HSE06 run on Sc2(CHN2)(CH2O2N)(OH)2F2 (P1) finished: formation energy from the elements = -1.63 eV/atom
PBEsol run on Hg3In2 (I-43d) finished: formation energy from the elements = 0.06 eV/atom